| Formula | System | Theory | Ground-state Bader charge of Hf [e] | q_Bader(Hf) with the core hole (hole charge included) [e] |
|---|---|---|---|---|
| chlorinated (1̄11) surface of monoclinic HfO₂ carrying 2.3 terminal (singly bonded) and 6.9 bridging Cl per nm² | surface Hf atom (bonded to 4 O and 3 Cl, and to O of the adsorbate; 1.9 Å below the adsorbate-free surface's top heavy atom) beside intact adsorbed MeOH, at a coverage of 0.76/nm² | r²SCAN on r²SCAN+rVV10 geometries | 2.59 | 2.68 |